## Cu2ZnGeS2Se2 [C2, No. 5]
MACE-MPA-0 (machine-learned potential) results
heat of formation: -0.41 eV/atom

## UPtGe [P-62m]
PBEsol results
heat of formation: -0.44 eV/atom

## Ba2Au6Tl5In [Pm, No. 6]
OFR2 results
remark: doubtful: it includes the strain energy of another functional's geometry
heat of formation: -0.39 eV/atom

## Ga2HfO5 [Cmcm, No. 63]
LDA results
remark: doubtful: it includes the strain energy of another functional's geometry
heat of formation: -2.72 eV/atom